r²SCAN molecular dynamics predicts that one impact of a neutral 25 eV Ar atom on bare (110) face of Mo (incident along the normal, aimed at a point 0.1 Å from the middle of the widest gap between the top atoms, on a line that passes 1.56 Å from Mo at the top and 1.72 Å from Mo at the top, slab at 0 K, depths below the host's highest atom, negative above it) (remark: one trajectory, not a mean) has a total kinetic energy of the slab atoms after 489.8 fs of 5.98 eV.

rev-vdW-DF2 predicts that Pd(100) with one Pd atom 1.9 Å below the surface replaced by Hf (remark: this method missed its lab check on pure metals) has an energy to replace one palladium atom with hafnium using the elemental solids as reservoirs of -4.42 eV and an impurity segregation energy, E(this site) − E(same site type 3.9 Å deep) of -0.25 eV.

r²SCAN molecular dynamics gives a PKA on the Si sublattice of Si (Fd-3m, #227) (bonded to 4 Si, 144-atom cell at 0 K, kicked along [0.33 0.32 1], 30° from pointing at a bonded neighbour, on a line that passes 1.2 Å from the Si atom 2.0 Å ahead, one trajectory after a recoil of 24.8 eV) a distance between the recoiling atom and its original site 37.28 fs into the recoil of 3.31 Å, a distance between the recoiling atom and its original site 54.95 fs into the recoil of 3.93 Å and a distance between the recoiling atom and its original site 84.78 fs into the recoil of 4.19 Å.

r²SCAN+rVV10//rev-vdW-DF2 gives CH3C(CH3)NH(ads) on W(110) (remark: the same calculation in rev-vdW-DF2 missed its lab check on binding energies) a harmonic ΔG_ads at 200 °C, 10 Pa of -1.15 eV, a harmonic ΔG_ads at 300 °C, 10 Pa of -0.85 eV and a harmonic ΔG_ads at 400 °C, 10 Pa of -0.57 eV.

LAK predicts that HfLa3Sb5 (P63/mcm, #193) (r2SCAN structure) (remark: without dispersion, so weakly bound layers or chains may lie too far apart) has a vF (Fermi-surface average) of 7.65 ×10⁵ m/s.

r2SCAN predicts that Ba7Al13 (P-3m1) (r2SCAN structure) has a ballistic-limit conductance per cross-sectional area, current crossing the (0001) plane of 0.109 ×10¹⁵ S/m², a ballistic-limit conductance per cross-sectional area, current crossing the (10-10) plane of 0.269 ×10¹⁵ S/m², a ballistic-limit conductance per cross-sectional area, current crossing the (11-20) plane of 0.265 ×10¹⁵ S/m² and a ballistic-limit conductance per cross-sectional area, current crossing the (10-11) plane of 0.263 ×10¹⁵ S/m².

r²SCAN-D4//ωB97X-D3(BJ) predicts that gaseous SiCp (name: (cyclopentadienyl)silicon) (remark: not checked against measurements; a ground state's spin is unsure) has an adiabatic electron affinity (anion optimises to a rearranged structure) of 0.61 eV and a vertical detachment energy of the isomerized anion of 1.35 eV.

binary-encounter-Bethe (BEB) theory on Hartree-Fock orbitals with an ωB97M-V threshold predicts that gaseous MoOI2 (name: diiodooxomolybdenum) (remark: not checked against measurements; its ionization threshold is unsure; Hartree-Fock's electronic state may differ from DFT's) has a total cross section for ionization by electron impact at 70 eV of 14.9 Å², a total cross section for ionization by electron impact at 100 eV of 14.0 Å², a total cross section for ionization by electron impact at 200 eV of 10.7 Å², a total cross section for ionization by electron impact at 500 eV of 6.14 Å² and a total cross section for ionization by electron impact at 1000 eV of 3.69 Å².